Computed values

PBEsol gives monoclinic Al₉Cu₂ (P2₁/c, #14) (+4.5% [010]/[100] shear strain) an electronic DOS in a window of about ±0.4 eV centered on the Fermi energy of 0.347 states/eV per atom and a shear stress of 1.555 GPa.
LDA gives Cs2InBr5 (P4/mmm) an electron effective mass of 0.67 m0.
PBEsol gives cubic Lu₃Sb₄Sc (Pm3̄m, #221) (uniaxial strain ∥ [111]: -3%) a power reflection coefficient at 589 nm of 44.34 %, a real refractive index (589 nm) of 3.599, a real refractive index (193 nm) of 1.512 and an extinction coefficient at 193 nm of 2.104.
HSE06 predicts that tetragonal Re₃Ta₅ (P4/mmm, #123) has a frequency of the lowest Γ-point optical mode (negative values denote imaginary frequencies) of 72.56 cm-1.